First-principles data

- ScInTa<sub>2</sub>O<sub>8</sub> (space group Cm, #8): r²SCAN (remark: doubtful: the cell and its end members may not have kept one structure) energy relative to the composition-weighted average of ScTaO<sub>4</sub> and InTaO<sub>4</sub> in their Cmc21 forms 10.84 meV atom⁻¹